Calculated properties

Q: What does MS-PBEl give for CuFe2Nb3 [P4/mmm, No. 123]?
A: The density of states within about 0.2 eV of the Fermi level is 0.860 states/eV per atom, the spin polarisation near the Fermi level is 36.61 % and the largest spin moment on one atom is 1.470 μB.

Task: estimate the HSE06 hybrid DFT result for PtCu3 [Pm-3m] (-1.5% uniaxial strain along [110]).
Answer: density of states within about 0.2 eV of the Fermi level 0.252 states/eV per atom, energy relative to the unstrained cell 1.637 meV/atom and uniaxial stress, positive in tension -2.603 GPa

Task: estimate the DFT-LDA result for AgIn2Ni2 [P3m1, No. 156].
Answer: density of states within about 0.2 eV of the Fermi level 0.563 states/eV per atom

Task: estimate the r2SCAN+rVV10 result for Pt2S8VZr [P3m1, No. 156].
Answer: net magnetic moment 0.09 μB/atom

Q: What does r2SCAN meta-GGA give for Ge2V [P6222, No. 180] (+1% biaxial strain in the (0001) plane) (remark: doubtful: the average over energy may be far from the value at the Fermi level itself, and can even change the other way)?
A: The density of states within about 0.2 eV of the Fermi level is 0.569 states/eV per atom.

Q: What does PET-OMat-S (machine-learned potential) give for CoHf2Rh [P4/mmm, No. 123]?
A: The formation energy is -0.62 eV/atom.

Q: What does r2SCAN meta-GGA give for Ag3ZrF7 [R3m]?
A: The onset of strong absorption (10 per μm) is 3.343 eV, the reflectance at 589 nm is 9.213 %, the refractive index at 589 nm is 1.870, the extinction coefficient at 589 nm is 0.045, the refractive index at 193 nm is 1.792 and the extinction coefficient at 193 nm is 0.397.

Task: estimate the DFT (PBEsol) result for Ca2PdCuP2 [P-6m2] (+1% biaxial strain in the (0001) plane).
Answer: density of states within about 0.2 eV of the Fermi level 0.273 states/eV per atom, energy relative to the unstrained cell 2.796 meV/atom and mean in-plane stress, positive in tension 2.411 GPa

Task: estimate the r2SCAN meta-GGA result for Ge2NiSi2Zr3 [Pmm2, No. 25] (at 5 GPa).
Answer: lattice constant a 3.779 Å, lattice constant b 6.988 Å, lattice constant c 5.016 Å, density 6.691 g/cm³, mean distance to the nearest neighbour 2.535 Å and shortest distance from Ni to its first shell of neighbours 2.376 Å

Task: estimate the HSE06 hybrid DFT result for Te4TiZn2 [I-42m, No. 121].
Answer: theoretical smallest direct gap 1.640 eV

Task: estimate the rVV10 result for Al2As3In4N3 [Amm2, No. 38].
Answer: volume 20.8 Å³/atom

Q: What does r2SCAN meta-GGA give for CaCdOS [P63mc, No. 186] (+0.5% uniaxial strain along [0001])?
A: The volume is 19.7 Å³/atom.